When a neutral vacancy on the Mo sublattice in Ga5MoHf2 (I4/mmm) (supercell of 32 atoms) is calculated with r²SCAN, the near-Fermi-level density of states (DOS, window half-width ≈ 0.4 eV) is 0.421 states/eV per atom.
We ran GGA-PBEsol on Al4AgCu3Co2 (Amm2) and found that its near-Fermi-level density of states (DOS, window half-width ≈ 0.4 eV) is 0.781 states/eV per atom, its DOS spin polarization near EF is -53.84 %, its largest atomic spin magnetic moment is 1.572 Bohr magnetons and its CoCu2Al2–CoAg2Al2 mixing energy (I4/mmm endmembers as reference) is 13.90 meV atom⁻¹.
We ran HSE on Cd substituting for In (next to 4 Ag and 8 Ti) in Ti4AgIn3 (Fmmm) (1 in 12) and found that its near-Fermi-level density of states (DOS, window half-width ≈ 0.4 eV) is 0.706 states/eV per atom.
When Pd8PtAs2 (P-1) is calculated with TASK, the near-Fermi-level density of states (DOS, window half-width ≈ 0.4 eV) is 0.605 states/eV per atom.
When SnTiSc2N (P4/mmm) is calculated with N12, the near-Fermi-level density of states (DOS, window half-width ≈ 0.4 eV) is 0.846 states/eV per atom.
We ran HSE12s on ZnIrMg6 (I4/mmm) and found that its near-Fermi-level density of states (DOS, window half-width ≈ 0.4 eV) is 0.272 states/eV per atom, its G_VRH is 31.69 GPa, its Hill-averaged Young's modulus is 80.10 GPa, its C11 is 119.5 GPa, its C12 is 16.78 GPa and its C13 is 47.01 GPa.
We ran HSE on Pt6ScMg8 (R-3) and found that its near-Fermi-level density of states (DOS, window half-width ≈ 0.4 eV) is 0.325 states/eV per atom.
We ran GGA-PBEsol on an Y substitutional on Ti in C15 Co2Ti (1/8 substitution) and found that its near-Fermi-level density of states (DOS, window half-width ≈ 0.4 eV) is 1.360 states/eV per atom.